First-principles data

1. rearranged form of amorphous HfO2 with F, then modified (O replaced by 2 F: 3.3 per nm²), recoil ejection of HfF5 from the surface, HfF5 with its bridging ligands kicked collectively along the outward normal, 1 Hf–O + 1 Hf–F + 4 F–Hf bonds to the surface, Hf depth 2.21 Å below the top atom, cell area 1.19 nm², 0 K: r²SCAN (remark: a learned potential made the glass) d(Hf–O) for the bond to the surface before the kick 2.10 Å, d(Hf–F) for the bond to the surface before the kick 2.20 Å, mean length of its F-Hf bonds to the surface before the kick 2.09 Å, mean Hf-F bond length within the group before the kick 2.06 Å, total Bader charge of the group before recoil -0.77 e, q(Hf) of the kicked atom (Bader partitioning, before recoil) 2.80 e